Relaxed structures from a DFT study of these cases:
- an As vacancy with added H near the interface of Al2O3 on cation-terminated In0.5Ga0.5As(001)
- an As vacancy near the interface of Al2O3 on cation-terminated In0.5Ga0.5As(001)

They can include metastable forms and reference structures, such as a clean host or a free molecule. Learned potentials proposed many of the starting structures, and made any amorphous part.

A periodic cell (Al58As47Ga28H3In28O98, charge +2), relaxed in r2SCAN:
262
Lattice="11.849 0 0 0 11.7451 0 0.4268 0.5867 31.418" pbc="T T T"
In 6.525 5.644 0.01
In 0.475 0.121 0.054
Ga 9.095 3.15 0.102
O 7.886 10.607 0.148
Ga 2.664 3.332 0.242
In 11.444 6.603 0.272
In 6.139 0.067 0.473
Ga 2.908 9.166 0.841
Ga 8.985 9.283 0.856
As 4.392 4.752 1.516
As 7.657 1.82 1.662
As 10.262 4.718 1.663
As 7.54 7.473 1.742
As 1.694 1.673 1.822
As 1.556 7.468 1.83
As 10.563 10.79 1.883
As 4.421 10.623 2
In 0.054 3.218 3.107
In 5.93 3.274 3.066
Ga 9.032 0.372 3.214
Ga 3.116 6.088 3.182
Ga 8.889 6.077 3.235
In 6.002 8.961 3.27
In 0.091 9.117 3.304
Ga 3.015 0.346 3.385
As 1.698 4.635 4.622
As 7.648 10.536 4.61
As 4.474 1.796 4.71
As 10.32 1.841 4.713
As 7.531 4.628 4.688
As 4.346 7.592 4.734
As 10.305 7.575 4.668
As 1.695 10.544 4.788
In 6.053 0.239 6.107
In 11.894 0.303 6.144
Ga 3.045 3.214 6.131
In 0.104 6.124 6.092
Ga 8.966 9.074 6.113
Ga 8.928 3.226 6.169
In 5.99 6.135 6.155
Ga 3.037 9.079 6.214
As 7.605 1.715 7.636
As 1.679 1.752 7.61
As 4.395 4.662 7.624
As 10.332 4.686 7.603
As 1.657 7.592 7.635
As 7.596 7.625 7.61
As 10.31 10.544 7.608
As 4.436 10.554 7.624
Ga 3.052 0.281 9.041
Ga 8.978 6.159 9.044
Ga 8.966 0.25 9.088
In 5.987 3.182 9.07
In 11.899 3.189 9.067
Ga 3.038 6.124 9.056
In 5.999 9.072 9.094
In 11.886 9.063 9.066
As 1.657 4.675 10.532
As 7.613 4.673 10.511
As 4.404 7.553 10.547
As 1.659 10.563 10.494
As 4.401 1.719 10.568
As 10.339 1.714 10.584
As 10.326 7.578 10.575
As 7.596 10.536 10.569
Ga 3.008 3.209 11.947
Ga 2.998 9.057 11.89
In 11.959 0.245 12.04
In 6.04 0.293 12.034
Ga 8.957 3.219 11.982
In 6.047 6.118 12.013
In 11.951 6.118 12.033
Ga 8.938 9.041 11.999
As 4.37 10.47 13.341
As 10.331 10.479 13.446
As 1.73 1.775 13.54
As 7.6 1.829 13.509
As 4.413 4.586 13.484
As 10.32 4.683 13.527
As 7.629 7.555 13.53
As 1.597 7.717 13.502
Ga 3.331 6.43 14.568
In 11.627 2.883 14.848
In 5.957 9.075 14.843
Ga 3.041 11.858 14.831
Ga 8.993 12.009 14.815
In 5.979 3.209 15.098
Ga 9.032 6.158 15.081
In 11.663 8.95 15.111
As 7.584 10.599 16.182
As 4.649 1.265 16.311
As 1.538 10.577 16.274
As 4.474 7.504 16.415
As 7.696 4.552 16.536
As 10.326 1.475 16.585
H 1.89 4.809 16.645
As 10.422 7.329 16.759
Ga 2.867 8.982 17.512
Ga 8.83 9.027 17.517
In 6.495 6.447 17.806
Ga 8.906 2.866 18.04
In 0.427 0.368 18.099
In 1.814 5.643 18.139
In 6.449 11.952 18.118
Ga 3.45 1.917 18.201
O 1.542 7.717 18.164
O 7.341 8.22 18.414
O 1.637 2.058 18.611
O 7.904 1.519 18.948
O 3.246 9.96 18.942
O 4.384 3.298 19.003
H 9.704 3.733 19.038
O 8.75 10.218 19.082
O 3.421 5.963 19.496
O 4.088 0.832 19.632
O 0.853 4.634 19.71
Al 0.868 8.28 19.669
O 5.903 10.526 19.711
Al 4.682 4.779 19.825
O 6.096 5.846 19.794
O 11.293 9.254 19.787
Al 7.267 9.369 19.789
O 11.679 11.707 20.023
Al 1.208 2.932 20.1
Al 10.155 10.682 20.144
Al 4.11 10.846 20.117
O 11.831 7.055 20.635
Al 4.431 2.268 20.75
Al 8.024 1.482 20.784
O 11.5 2.531 20.796
O 2.249 8.303 20.814
O 6.299 2.206 20.94
Al 3.142 6.838 21.009
O 9.597 0.54 21.116
O 2.643 2.944 21.136
Al 0.476 5.515 21.206
O 7.18 8.265 21.206
O 4.794 4.04 21.434
Al 6.244 6.733 21.369
Al 10.891 8.417 21.443
O 8.583 3.12 21.512
O 9.508 9.643 21.467
Al 11.446 0.872 21.668
O 3.232 10.608 21.738
Al 10.317 3.299 21.935
O 2.151 5.661 21.931
O 4.59 6.939 21.945
Al 6.781 3.691 21.968
O 7.383 11.928 21.955
O 4.356 1.126 22.22
O 10.956 4.943 22.173
Al 2.157 9.261 22.34
O 1.286 0.938 22.387
O 6.959 5.46 22.373
Al 3.069 4.114 22.478
O 9.828 7.434 22.49
O 0.335 9.126 22.483
Al 8.429 8.616 22.554
Al 6.031 1.055 22.69
Al 9.006 11.502 22.835
Al 2.878 12.035 22.862
O 10.878 11.47 23.042
O 11.048 2.326 23.222
O 6.543 2.693 23.401
Al 10.276 6.05 23.471
O 2.865 8.104 23.537
O 1.608 3.784 23.611
O 4.166 4.778 23.722
O 8.549 10.001 23.729
Al 1.095 2.074 23.801
Al 11.853 10.279 23.822
Al 3.806 6.583 23.858
O 7.586 7.724 23.863
O 8.866 1.204 23.954
O 1.859 10.389 23.988
Al 7.262 6.026 24.075
O 8.957 5.204 24.235
O 6.22 0.457 24.424
O 2.824 1.305 24.362
O 11.754 6.386 24.406
Al 7.368 1.784 24.654
Al 1.179 5.143 24.743
O 5.307 6.848 24.72
Al 10.342 1.7 24.905
Al 2.429 9 25.019
Al 8.183 8.962 25.145
O 12.119 1.463 25.228
Al 5.068 4.611 25.249
O 2.625 5.996 25.239
O 11.048 9.588 25.219
O 6.817 4.793 25.255
O 6.377 9.562 25.423
O 9.487 7.594 25.559
Al 8.567 4.163 25.713
Al 11.416 7.803 25.691
O 10.273 3.386 25.762
Al 3.709 1.457 25.903
Al 5.42 8.176 25.91
Al 6.101 11.229 25.905
O 4.658 3.008 25.974
O 7.864 2.549 26.101
O 1.269 8.349 26.147
O 3.743 8.783 26.145
O 9.766 0.521 26.276
O 1.059 4.328 26.313
O 4.587 11.806 26.565
O 8.617 9.726 26.723
Al 10.307 10.531 26.706
Al 0.753 1.071 26.85
O 4.549 5.359 26.88
Al 2.641 5.127 27.03
O 11.171 6.593 27.037
O 2.409 1.506 27.135
Al 11.435 3.692 27.096
Al 9.403 6.672 27.063
O 6.62 7.471 27.065
O 12.11 11.194 27.054
O 6.964 12.082 27.232
O 8.762 5.055 27.257
Al 8.486 1.289 27.391
Al 2.617 8.133 27.544
Al 4.878 3.671 27.746
O 11.56 2.094 27.867
O 1.94 6.493 27.96
Al 5.632 6.337 28.102
Al 7.658 8.846 28.055
O 3.125 3.832 28.212
O 10.842 9.464 28.211
O 4.202 7.591 28.326
Al 12.134 6.235 28.443
O 6.08 9.712 28.435
Al 5.429 12.128 28.385
O 4.928 2.109 28.492
O 6.297 4.621 28.453
O 8.889 7.474 28.48
O 8.849 2.68 28.555
Al 12.228 10.436 28.615
Al 8.042 4.23 28.723
O 11.771 4.523 28.687
O 1.98 9.546 28.65
Al 3.094 1.972 28.774
O 9.251 12.059 28.83
Al 10.562 1.443 29.232
O 3.723 11.92 29.165
Al 5.197 8.568 29.409
Al 10.016 8.489 29.472
O 8.457 9.51 29.54
O 6.175 7.109 29.731
O 11.459 7.205 29.678
O 11.765 11.797 29.709
Al 3.03 10.479 29.75
Al 8.091 11.168 29.805
O 6.531 12.03 29.849
O 1.728 2.159 29.924
Al 0.643 3.563 30.031
O 8.329 4.762 30.438
O 10.901 2.702 30.576
O 4.173 9.369 30.565
H 4.131 3.277 30.688
O 1.493 4.681 31.078
O 10.473 8.815 31.195
O 2.128 10.768 31.232

A periodic cell (Al58As47Ga28H3In28O98), relaxed in r2SCAN:
262
Lattice="11.849 0 0 0 11.7451 0 0.4268 0.5867 31.418" pbc="T T T"
In 6.515 5.647 0.018
In 0.472 0.135 0.055
Ga 9.091 3.155 0.101
O 7.876 10.604 0.137
Ga 2.663 3.337 0.257
In 11.435 6.604 0.272
In 6.134 0.069 0.473
Ga 2.901 9.177 0.841
Ga 8.974 9.282 0.855
As 4.385 4.751 1.536
As 7.653 1.822 1.667
As 10.254 4.72 1.671
As 1.681 1.679 1.833
As 1.548 7.477 1.832
As 7.53 7.476 1.754
As 10.553 10.787 1.887
As 4.416 10.626 2.008
In 11.889 3.218 3.14
In 5.923 3.268 3.098
Ga 9.023 0.364 3.237
Ga 3.097 6.088 3.21
Ga 8.877 6.078 3.257
In 5.991 8.962 3.3
In 0.076 9.116 3.329
Ga 3.001 0.343 3.404
As 7.634 10.536 4.641
As 4.459 1.787 4.734
As 10.307 1.832 4.738
As 1.68 4.633 4.655
As 7.521 4.628 4.713
As 10.292 7.569 4.693
As 4.333 7.588 4.757
As 1.683 10.541 4.811
In 11.928 6.116 6.149
In 6.029 0.228 6.161
In 11.884 0.298 6.193
Ga 3.028 3.2 6.177
Ga 8.914 3.218 6.211
In 5.97 6.124 6.201
Ga 8.948 9.063 6.158
Ga 3.018 9.069 6.257
As 10.299 10.529 7.64
As 1.666 1.738 7.663
As 7.581 1.715 7.672
As 4.371 4.651 7.663
As 10.31 4.669 7.655
As 1.641 7.582 7.676
As 7.576 7.613 7.653
As 4.413 10.54 7.674
Ga 8.953 0.244 9.127
Ga 3.025 0.253 9.133
In 5.967 3.181 9.137
In 11.899 3.19 9.143
Ga 3.004 6.098 9.126
Ga 8.944 6.135 9.119
In 11.878 9.06 9.132
In 5.966 9.043 9.161
As 4.362 1.736 10.626
As 10.322 1.699 10.615
As 1.643 4.666 10.621
As 7.56 4.673 10.594
As 4.372 7.52 10.608
As 10.333 7.545 10.614
As 1.641 10.524 10.592
As 7.58 10.525 10.59
Ga 8.953 3.216 12.035
Ga 2.948 8.958 12.022
Ga 8.932 9.015 12.015
In 6.013 0.287 12.056
In 11.95 0.266 12.119
Ga 2.983 3.199 12.101
In 5.948 6.073 12.151
In 11.926 6.099 12.161
As 4.341 10.467 13.347
As 7.591 1.801 13.522
As 7.616 7.546 13.533
As 10.323 10.448 13.453
As 1.624 1.815 13.637
As 10.318 4.598 13.588
As 4.304 4.622 13.666
As 1.641 7.573 13.678
In 5.973 9.108 14.825
Ga 2.997 11.88 14.81
Ga 9.016 11.998 14.82
In 5.972 3.2 15.098
Ga 9.034 6.129 15.069
In 11.684 8.914 15.098
In 11.785 3.153 15.241
Ga 3.04 6.13 15.218
As 7.612 10.584 16.169
As 4.666 1.222 16.287
As 1.549 10.557 16.259
As 4.573 7.627 16.416
As 10.31 1.432 16.541
H 0.667 4.176 16.492
As 7.689 4.539 16.549
As 10.423 7.313 16.749
Ga 2.901 8.993 17.523
Ga 8.85 9.011 17.503
In 1.92 5.615 17.76
In 6.483 6.468 17.782
In 0.413 0.358 18.047
Ga 8.925 2.816 17.997
O 1.573 7.734 18.117
In 6.465 11.926 18.084
Ga 3.481 1.882 18.171
O 7.402 8.194 18.441
O 1.67 2.012 18.575
O 7.891 1.503 18.941
O 4.422 3.261 18.989
H 9.72 3.671 19.013
O 3.206 9.997 18.959
O 8.763 10.224 19.08
O 3.459 5.955 19.415
O 4.113 0.823 19.631
O 0.932 4.654 19.556
Al 0.875 8.255 19.607
O 5.91 10.504 19.703
Al 4.697 4.773 19.767
O 6.128 5.828 19.782
O 11.306 9.251 19.77
Al 7.287 9.365 19.776
Al 1.245 2.966 20.003
O 11.699 11.699 20.003
Al 10.177 10.681 20.117
Al 4.125 10.844 20.108
O 11.828 7.055 20.597
Al 4.44 2.271 20.716
Al 8.043 1.48 20.756
O 11.555 2.541 20.757
O 2.248 8.285 20.784
O 6.312 2.192 20.944
Al 3.157 6.817 20.908
O 9.624 0.556 21.101
O 2.654 2.948 21.096
Al 0.514 5.497 21.056
O 7.191 8.269 21.209
Al 6.247 6.733 21.335
O 4.817 4.045 21.396
Al 10.915 8.418 21.412
O 8.603 3.125 21.481
O 9.535 9.659 21.468
Al 11.485 0.871 21.615
O 3.256 10.602 21.742
Al 10.35 3.297 21.872
Al 6.788 3.7 21.927
O 2.164 5.652 21.858
O 4.584 6.949 21.91
O 7.408 11.93 21.944
O 11.005 4.94 22.086
O 4.368 1.141 22.213
O 6.984 5.469 22.344
Al 2.17 9.247 22.299
O 1.306 0.936 22.373
Al 3.084 4.126 22.424
O 9.844 7.434 22.469
Al 8.447 8.621 22.538
O 0.349 9.124 22.471
Al 6.052 1.079 22.649
Al 9.034 11.504 22.804
Al 2.898 12.039 22.848
O 10.903 11.489 23.029
O 11.068 2.355 23.196
O 6.572 2.718 23.378
Al 10.339 6.025 23.387
O 2.868 8.116 23.524
O 1.636 3.791 23.588
O 4.177 4.799 23.676
O 8.564 10.007 23.719
Al 1.11 2.086 23.765
Al 3.816 6.6 23.782
Al 11.872 10.286 23.798
O 8.889 1.207 23.936
O 7.596 7.727 23.858
Al 7.359 6.012 24.019
O 1.865 10.399 23.985
O 9.019 5.198 24.193
O 2.839 1.316 24.348
O 6.237 0.48 24.401
O 11.769 6.383 24.383
Al 7.391 1.801 24.618
Al 1.202 5.143 24.712
O 5.273 6.846 24.724
Al 10.364 1.711 24.869
Al 2.434 9.009 25
Al 8.19 8.971 25.131
O 12.137 1.484 25.205
Al 5.084 4.712 25.216
O 6.853 4.836 25.227
O 2.643 5.995 25.219
O 11.061 9.597 25.201
O 6.379 9.578 25.412
O 9.491 7.612 25.559
Al 8.593 4.175 25.692
Al 11.422 7.803 25.662
O 10.288 3.392 25.752
Al 3.731 1.505 25.875
O 4.667 3.073 25.942
Al 5.419 8.186 25.887
Al 6.114 11.255 25.879
O 7.876 2.564 26.074
O 1.276 8.354 26.132
O 3.746 8.807 26.139
O 9.786 0.535 26.262
O 1.068 4.344 26.294
O 4.607 11.85 26.546
O 8.624 9.745 26.708
Al 10.322 10.541 26.68
Al 0.773 1.088 26.823
O 4.563 5.401 26.88
Al 2.652 5.151 26.999
O 11.181 6.607 27.024
O 12.127 11.212 27.039
O 2.426 1.535 27.113
Al 11.452 3.704 27.079
Al 9.414 6.689 27.054
O 6.617 7.5 27.062
O 8.777 5.07 27.239
O 6.98 12.095 27.219
Al 8.502 1.307 27.367
Al 2.625 8.154 27.531
Al 4.889 3.703 27.711
O 11.579 2.105 27.851
O 1.951 6.511 27.945
Al 7.665 8.868 28.04
Al 5.635 6.364 28.101
O 3.136 3.859 28.191
O 10.855 9.483 28.199
O 4.203 7.621 28.331
O 6.309 4.646 28.438
Al 12.146 6.25 28.428
O 6.094 9.735 28.443
Al 5.441 12.16 28.363
O 4.938 2.14 28.462
O 8.857 2.7 28.529
O 8.894 7.489 28.471
O 1.992 9.571 28.641
Al 0.391 10.456 28.6
Al 8.051 4.248 28.707
O 11.785 4.537 28.673
Al 3.104 2.003 28.753
O 9.258 12.083 28.823
O 3.737 11.946 29.149
Al 10.578 1.456 29.216
Al 5.205 8.591 29.41
Al 10.024 8.507 29.459
O 8.472 9.534 29.518
O 6.174 7.125 29.736
O 11.472 7.22 29.668
Al 3.043 10.507 29.743
O 11.774 11.811 29.7
Al 8.093 11.189 29.791
O 6.537 12.063 29.838
O 1.736 2.175 29.906
Al 0.651 3.576 30.021
O 8.332 4.768 30.429
O 10.906 2.714 30.562
O 4.18 9.395 30.564
H 4.122 3.28 30.692
O 1.497 4.689 31.075
O 10.461 8.815 31.189
O 2.136 10.79 31.223

A periodic cell (Al58As47Ga28H3In28O98), relaxed in r2SCAN:
262
Lattice="11.849 0 0 0 11.7451 0 0.4268 0.5867 31.418" pbc="T T T"
In 6.535 5.65 0.027
In 0.484 0.123 0.074
Ga 9.104 3.147 0.1
O 7.89 10.607 0.138
Ga 2.679 3.326 0.251
In 11.436 6.626 0.278
In 6.147 0.077 0.466
Ga 2.929 9.182 0.865
Ga 8.99 9.292 0.862
As 4.4 4.758 1.525
As 7.665 1.829 1.664
As 10.273 4.726 1.665
As 1.703 1.686 1.839
As 1.562 7.484 1.835
As 7.551 7.485 1.759
As 10.568 10.796 1.893
As 4.441 10.643 2.017
In 0.075 3.246 3.133
In 5.947 3.291 3.09
Ga 9.045 0.39 3.232
Ga 3.123 6.103 3.198
Ga 8.906 6.093 3.255
In 6.023 8.985 3.302
In 0.106 9.136 3.329
Ga 3.031 0.366 3.41
As 7.663 10.567 4.635
As 4.49 1.819 4.731
As 10.334 1.866 4.72
As 1.715 4.663 4.653
As 7.544 4.652 4.707
As 4.353 7.61 4.74
As 10.32 7.596 4.687
As 1.708 10.568 4.809
In 0.123 6.161 6.139
Ga 8.985 9.103 6.146
In 6.072 0.273 6.153
In 11.915 0.343 6.174
Ga 3.072 3.242 6.174
Ga 8.952 3.254 6.198
In 5.995 6.158 6.184
Ga 3.051 9.097 6.243
As 1.696 1.788 7.638
As 10.353 4.713 7.63
As 7.599 7.657 7.622
As 4.449 10.574 7.64
As 10.33 10.585 7.624
As 7.629 1.757 7.664
As 4.417 4.691 7.668
As 1.674 7.63 7.678
Ga 3.069 0.303 9.077
Ga 8.999 0.298 9.131
In 6.04 3.236 9.138
In 11.947 3.252 9.126
Ga 3.039 6.141 9.121
Ga 8.984 6.194 9.071
In 6.011 9.102 9.134
In 11.923 9.144 9.117
As 4.431 1.741 10.562
As 10.376 1.765 10.61
As 1.677 4.716 10.616
As 7.667 4.727 10.579
As 4.417 7.592 10.575
As 10.318 7.654 10.554
As 1.671 10.638 10.564
As 7.614 10.582 10.586
Ga 2.991 9.073 11.947
Ga 3.069 3.191 12.017
Ga 8.958 9.1 12.037
In 6.064 0.338 12.067
In 12.002 0.375 12.146
Ga 9.047 3.276 12.072
In 6.045 6.156 12.072
In 11.896 6.214 12.056
As 4.393 10.505 13.348
As 7.637 1.871 13.522
As 4.422 4.65 13.471
As 1.644 7.693 13.51
As 10.341 10.565 13.468
As 1.706 1.923 13.64
As 10.439 4.698 13.62
As 7.652 7.605 13.56
Ga 2.713 5.844 14.832
Ga 3.055 11.958 14.769
Ga 9.114 0.429 14.886
In 5.878 9.021 14.88
In 11.798 9.052 15.022
In 5.993 3.287 15.054
Ga 9.005 6.099 15.053
In 0.619 3.933 15.24
As 7.567 10.682 16.107
As 4.649 1.344 16.291
As 4.33 7.368 16.285
As 1.586 10.693 16.267
As 10.505 1.886 16.357
As 7.657 4.616 16.578
As 10.328 7.524 16.651
H 0.271 4.805 17.074
Ga 2.83 8.915 17.353
Ga 8.708 9.116 17.494
In 6.309 6.488 17.789
In 0.259 0.565 17.954
Ga 8.963 2.869 17.989
O 1.467 7.851 18.148
In 6.435 11.997 18.062
Ga 3.403 1.948 18.167
In 12.033 6.17 18.342
O 7.256 8.245 18.371
O 1.608 2.114 18.576
O 7.94 1.511 18.914
O 4.434 3.22 19.03
O 2.825 9.898 19.043
H 9.643 3.773 19.058
O 8.705 10.204 19.109
O 3.437 5.952 19.503
Al 1.338 8.905 19.547
O 3.97 0.782 19.598
O 5.73 10.439 19.63
O 0.775 4.649 19.771
Al 4.634 4.766 19.789
O 6.107 5.798 19.792
O 11.503 9.318 19.829
Al 7.172 9.357 19.765
O 11.651 11.755 19.912
Al 1.189 2.982 20.064
Al 10.192 10.639 20.108
Al 3.964 10.813 20.072
O 11.705 6.925 20.465
Al 8.041 1.456 20.743
Al 4.412 2.238 20.698
O 11.5 2.506 20.806
O 6.295 2.135 20.916
O 2.232 8.242 20.925
Al 3.132 6.769 20.961
O 9.604 0.493 21.108
O 2.627 2.942 21.118
O 7.165 8.244 21.183
Al 0.477 5.516 21.256
Al 6.217 6.7 21.35
Al 10.993 8.338 21.335
O 4.811 3.997 21.418
O 9.584 9.537 21.386
O 8.583 3.084 21.5
Al 11.458 0.836 21.595
O 3.168 10.58 21.736
Al 10.321 3.277 21.935
Al 6.739 3.667 21.919
O 7.392 11.881 21.918
O 2.142 5.662 21.995
O 4.569 6.922 21.975
O 4.351 1.092 22.182
O 10.978 4.903 22.238
O 1.275 0.915 22.369
O 6.957 5.432 22.356
Al 2.16 9.206 22.424
Al 3.073 4.091 22.463
O 9.888 7.393 22.472
Al 8.49 8.56 22.488
O 0.344 9.024 22.521
Al 6.036 1.031 22.626
Al 9.02 11.484 22.803
Al 2.873 12.037 22.83
O 10.898 11.428 22.996
O 11.038 2.316 23.244
O 6.546 2.664 23.361
Al 10.294 6.03 23.486
O 1.619 3.746 23.62
O 2.898 8.1 23.618
O 4.172 4.756 23.705
O 8.585 9.957 23.667
Al 1.065 2.05 23.776
Al 3.822 6.563 23.797
O 7.608 7.689 23.825
Al 11.832 10.219 23.801
O 8.873 1.158 23.948
Al 7.294 5.986 24.04
O 1.829 10.347 24.023
O 8.969 5.177 24.242
O 2.825 1.279 24.343
O 11.769 6.364 24.433
O 6.223 12.177 24.387
Al 7.367 1.763 24.609
Al 1.195 5.109 24.738
O 5.293 6.808 24.734
Al 10.34 1.684 24.901
Al 8.195 8.937 25.093
Al 2.429 8.992 25.076
O 12.117 1.441 25.225
Al 5.056 4.66 25.247
O 6.817 4.784 25.247
O 11.047 9.563 25.229
O 2.643 5.947 25.252
O 6.377 9.539 25.393
O 9.49 7.568 25.547
Al 8.555 4.142 25.714
Al 11.424 7.775 25.697
O 10.261 3.361 25.784
Al 3.714 1.463 25.875
Al 5.415 8.156 25.893
Al 6.106 11.216 25.872
O 4.643 3.03 25.965
O 7.855 2.519 26.068
O 1.268 8.327 26.194
O 3.749 8.767 26.203
O 9.771 0.503 26.279
O 1.05 4.307 26.319
O 4.597 11.809 26.538
O 8.611 9.705 26.688
Al 10.307 10.51 26.694
Al 0.761 1.051 26.838
O 4.548 5.364 26.908
Al 2.636 5.111 27.023
O 2.416 1.494 27.118
Al 11.434 3.669 27.101
O 11.159 6.577 27.05
Al 9.394 6.657 27.055
O 6.59 7.47 27.081
O 12.121 11.176 27.061
O 6.971 12.053 27.219
O 8.742 5.047 27.255
Al 8.483 1.283 27.379
Al 2.618 8.105 27.587
Al 4.875 3.666 27.738
O 11.57 2.068 27.871
O 1.933 6.463 27.979
Al 7.644 8.845 28.03
Al 5.615 6.337 28.131
O 3.121 3.814 28.211
O 10.834 9.458 28.209
O 4.182 7.57 28.398
O 6.064 9.715 28.427
Al 5.434 12.109 28.362
O 4.933 2.096 28.472
O 8.804 2.676 28.539
O 6.282 4.62 28.478
Al 12.124 6.214 28.452
O 8.877 7.472 28.465
Al 12.229 10.416 28.619
Al 8.027 4.229 28.727
O 11.763 4.502 28.694
O 1.976 9.527 28.686
Al 3.098 1.957 28.757
O 9.257 12.06 28.833
O 3.725 11.905 29.144
Al 10.595 1.402 29.24
Al 5.205 8.573 29.427
Al 10.001 8.484 29.462
O 8.444 9.511 29.516
O 6.195 7.122 29.747
O 11.445 7.195 29.681
O 11.776 11.769 29.725
Al 3.036 10.477 29.765
Al 8.091 11.169 29.797
O 6.53 12.027 29.841
O 1.735 2.135 29.917
Al 0.655 3.544 30.028
O 8.339 4.764 30.439
O 10.908 2.681 30.572
O 4.193 9.386 30.586
H 4.142 3.265 30.694
O 1.506 4.66 31.071
O 10.463 8.827 31.181
O 2.152 10.785 31.252
